DFT results

1. AlGaAs2–a-Zr0.9Al0.1O1.95 interface: DFT (r2SCAN) (remark: a learned potential made the glass; this method failed its lab check) gate dielectric density 5.057 g cm⁻³, insulator ε_∞ 4.309
2. 4H-SiC–a-Ta0.8Ga0.2O2.3 interface: DFT (r2SCAN) (remark: a learned potential made the glass) gate dielectric density 6.382 g cm⁻³, insulator ε_∞ 3.692
3. Si–a-Zn0.6La0.4O1.2 interface: DFT (r2SCAN) (remark: a learned potential made the glass; this method failed its lab check) gate dielectric density 5.802 g cm⁻³, insulator ε_∞ 4.058
4. amorphous HfO2 on Si3Ge: DFT (r2SCAN) (remark: a learned potential made the glass; this method failed its lab check) gate dielectric density 8.912 g cm⁻³, insulator ε_∞ 4.128
5. GaN–a-Sm0.7Ba0.3O1.35 interface: DFT (r2SCAN) (remark: a learned potential made the glass) gate dielectric density 6.109 g cm⁻³, insulator ε_∞ 3.682
6. GaN–a-Lu0.6Sr0.4O0.79N0.34 interface: DFT (r2SCAN) (remark: a learned potential made the glass) gate dielectric density 7.113 g cm⁻³, insulator ε_∞ 4.162
7. 4H-SiC–a-Hf0.5In0.5O1.5N0.17 interface: DFT (r2SCAN) (remark: a learned potential made the glass) gate dielectric density 7.839 g cm⁻³, insulator ε_∞ 4.415
8. GaN–a-Zr0.9Er0.1O1.67N0.19 interface: DFT (r2SCAN) (remark: a learned potential made the glass) gate dielectric density 5.782 g cm⁻³, insulator ε_∞ 4.785
9. monolayer WSe2–a-Si0.6La0.4O1.8 interface: DFT (r2SCAN) (remark: a learned potential made the glass; this method failed its lab check) gate dielectric density 4.076 g cm⁻³, insulator ε_∞ 2.962
10. 4H-SiC–a-YO1.29N0.14 interface: DFT (r2SCAN) (remark: a learned potential made the glass) gate dielectric density 4.941 g cm⁻³, insulator ε_∞ 4.064
11. 4H-SiC–a-Hf0.8Zr0.2O2 interface: DFT (r2SCAN) (remark: a learned potential made the glass) gate dielectric density 8.292 g cm⁻³, insulator ε_∞ 4.254
12. amorphous Al2Hf2O7 on AlGaAs2: DFT (r2SCAN) (remark: a learned potential made the glass; this method failed its lab check) gate dielectric density 6.537 g cm⁻³, insulator ε_∞ 3.517
13. 4H-SiC–a-Ga0.6Y0.4O1.29N0.14 interface: DFT (r2SCAN) (remark: a learned potential made the glass) gate dielectric density 4.999 g cm⁻³, insulator ε_∞ 3.702
14. SiGe–a-B0.6Lu0.4O1.09N0.27 interface: DFT (r2SCAN) (remark: a learned potential made the glass; this method failed its lab check) gate dielectric density 5.568 g cm⁻³, insulator ε_∞ 3.117
15. monolayer WS2–a-Tb2O3 interface: DFT (r2SCAN) (remark: a learned potential made the glass; this method failed its lab check) gate dielectric density 7.695 g cm⁻³, insulator ε_∞ 3.812
16. GaN–a-Ta0.7Zr0.3O2.35 interface: DFT (r2SCAN) (remark: a learned potential made the glass) gate dielectric density 6.533 g cm⁻³, insulator ε_∞ 4.086
17. amorphous B0.9Ti0.1O1.55 on monolayer MoS2: DFT (r2SCAN) (remark: a learned potential made the glass; this method failed its lab check) gate dielectric density 1.670 g cm⁻³, insulator ε_∞ 2.120
18. GaN–a-Ti0.6Ba0.4O1.6 interface: DFT (r2SCAN) (remark: a learned potential made the glass) gate dielectric density 4.185 g cm⁻³, insulator ε_∞ 3.694
19. Si–a-Sr0.7Ti0.3O1.3 interface: DFT (r2SCAN) (remark: a learned potential made the glass; this method failed its lab check) gate dielectric density 3.965 g cm⁻³, insulator ε_∞ 3.248
20. monolayer MoS2–a-AlTaO4 interface: DFT (r2SCAN) (remark: a learned potential made the glass; this method failed its lab check) gate dielectric density 5.260 g cm⁻³, insulator ε_∞ 3.216
21. amorphous GaYO3 on 4H-SiC: DFT (r2SCAN) (remark: a learned potential made the glass) gate dielectric density 4.961 g cm⁻³, insulator ε_∞ 3.523
22. amorphous P0.6Hf0.4O1.97N0.22 on 4H-SiC: DFT (r2SCAN) (remark: a learned potential made the glass) gate dielectric density 3.982 g cm⁻³, insulator ε_∞ 2.602
23. amorphous Hf0.6Ho0.4O1.8 on GaN: DFT (r2SCAN) (remark: a learned potential made the glass) gate dielectric density 8.766 g cm⁻³, insulator ε_∞ 3.937
24. amorphous Ga0.6P0.4O1.9 on GaN: DFT (r2SCAN) (remark: a learned potential made the glass) gate dielectric density 3.236 g cm⁻³, insulator ε_∞ 2.441